Calculated properties

[DFT-PBEsol] cubic Ca2SnZrO6 (No. 225), at p = 15 GPa (remark: without LO-TO splitting): highest phonon wavenumber at q = 0 (without LO–TO splitting) = 975 cm⁻¹
[SevenNet-l3i5 (machine-learned potential)] WC-type NbN (remark: without LO-TO splitting): highest phonon wavenumber at q = 0 (without LO–TO splitting) = 540 cm⁻¹